Calculated properties

When gaseous Ta(SH)5 (name: pentakis(sulfanyl)tantalum) is calculated with ωB97M-V//ωB97X-D3(BJ), the Ta 5d character of the excess-electron orbital in the relaxed anion is 80 %, the H 1s character of the excess-electron orbital in the relaxed anion is 8 %, the S 3p character of the excess-electron orbital in the relaxed anion is 5 %, the added-electron orbital character not attributable to occupied free-atom shells (geometry-optimized anion) is 4 % and the rms radius of the anion orbital holding the extra electron after geometry relaxation is 1.7 angstrom.

We ran ωB97M-V//ωB97X-D3(BJ) on gaseous Ta(NtBu)(NH2) (name: amido(tert-butylimido)tantalum) and found that its Ta 5d character of the excess-electron orbital in the relaxed anion is 89 %, its Ta 6s character of the excess-electron orbital in the relaxed anion is 8 % and its rms radius of the anion orbital holding the extra electron after geometry relaxation is 1.5 angstrom.

We ran ωB97M-V//ωB97X-D3(BJ) on gaseous TaCl4(NEt2) (name: tetrachloro(diethylamido)tantalum) and found that its Ta 5d character of the excess-electron orbital in the relaxed anion is 74 %, its Cl 3p character of the excess-electron orbital in the relaxed anion is 16 %, its added-electron orbital character not attributable to occupied free-atom shells (geometry-optimized anion) is 6 % and its rms radius of the anion orbital holding the extra electron after geometry relaxation is 1.7 angstrom.

When gaseous TaF5(NH3) (name: amminepentafluorotantalum) is calculated with ωB97M-V//ωB97X-D3(BJ), the Ta 5d character of the excess-electron orbital in the relaxed anion is 70 %, the F 2p character of the excess-electron orbital in the relaxed anion is 17 %, the added-electron orbital character not attributable to occupied free-atom shells (geometry-optimized anion) is 10 % and the rms radius of the anion orbital holding the extra electron after geometry relaxation is 1.4 angstrom.

When gaseous TaCl4(dmae) (name: tetrachloro(2-dimethylaminoethoxo)tantalum) is calculated with ωB97M-V//ωB97X-D3(BJ), the Ta 5d character of the excess-electron orbital in the relaxed anion is 72 %, the Cl 3p character of the excess-electron orbital in the relaxed anion is 21 %, the added-electron orbital character not attributable to occupied free-atom shells (geometry-optimized anion) is 7 % and the rms radius of the anion orbital holding the extra electron after geometry relaxation is 1.7 angstrom.

When gaseous TaCl4(NSi2H6) (name: tetrachloro(disilylamido)tantalum) is calculated with ωB97M-V//ωB97X-D3(BJ), the Ta 5d character of the excess-electron orbital in the relaxed anion is 69 %, the Cl 3p character of the excess-electron orbital in the relaxed anion is 24 %, the added-electron orbital character not attributable to occupied free-atom shells (geometry-optimized anion) is 8 % and the rms radius of the anion orbital holding the extra electron after geometry relaxation is 1.7 angstrom.

When gaseous TaCl5(CO) (name: carbonylpentachlorotantalum) is calculated with ωB97M-V//ωB97X-D3(BJ), the Ta 5d character of the excess-electron orbital in the relaxed anion is 55 %, the Cl 3p character of the excess-electron orbital in the relaxed anion is 26 %, the C 2p character of the excess-electron orbital in the relaxed anion is 7 %, the O 2p character of the excess-electron orbital in the relaxed anion is 6 %, the added-electron orbital character not attributable to occupied free-atom shells (geometry-optimized anion) is 7 % and the rms radius of the anion orbital holding the extra electron after geometry relaxation is 1.9 angstrom.

We ran ωB97M-V//ωB97X-D3(BJ) on gaseous Ta(vinyl)F4 (name: tetrafluoro(vinyl)tantalum) and found that its Ta 5d character of the excess-electron orbital in the relaxed anion is 49 %, its C 2p character of the excess-electron orbital in the relaxed anion is 34 %, its F 2p character of the excess-electron orbital in the relaxed anion is 10 %, its added-electron orbital character not attributable to occupied free-atom shells (geometry-optimized anion) is 7 % and its rms radius of the anion orbital holding the extra electron after geometry relaxation is 1.9 angstrom.

When gaseous Ta(SiMe3)Cl4 (name: tetrachloro(trimethylsilyl)tantalum) is calculated with ωB97M-V//ωB97X-D3(BJ), the Ta 5d character of the excess-electron orbital in the relaxed anion is 75 %, the Cl 3p character of the excess-electron orbital in the relaxed anion is 18 %, the added-electron orbital character not attributable to occupied free-atom shells (geometry-optimized anion) is 6 % and the rms radius of the anion orbital holding the extra electron after geometry relaxation is 1.7 angstrom.

We ran ωB97M-V//ωB97X-D3(BJ) on gaseous Ta(NtBu)H3 (name: (tert-butylimido)trihydridotantalum) and found that its Ta 5d character of the excess-electron orbital in the relaxed anion is 85 %, its H 1s character of the excess-electron orbital in the relaxed anion is 6 %, its added-electron orbital character not attributable to occupied free-atom shells (geometry-optimized anion) is 4 % and its rms radius of the anion orbital holding the extra electron after geometry relaxation is 1.6 angstrom.

We ran ωB97M-V//ωB97X-D3(BJ) on gaseous Ta(NtBu)(NEtMe)2 (name: (tert-butylimido)bis(ethylmethylamido)tantalum) and found that its Ta 5d character of the excess-electron orbital in the relaxed anion is 60 %, its Ta 6s character of the excess-electron orbital in the relaxed anion is 33 % and its rms radius of the anion orbital holding the extra electron after geometry relaxation is 2.0 angstrom.

We ran ωB97M-V//ωB97X-D3(BJ) on gaseous TaCl3(NEtMe) (name: trichloro(ethylmethylamido)tantalum) (remark: a ground state's spin is unsure; spin-contaminated) and found that its Ta 5d character of the excess-electron orbital in the relaxed anion is 73 %, its Ta 6s character of the excess-electron orbital in the relaxed anion is 17 %, its Cl 3p character of the excess-electron orbital in the relaxed anion is 5 % and its rms radius of the anion orbital holding the extra electron after geometry relaxation is 1.7 angstrom.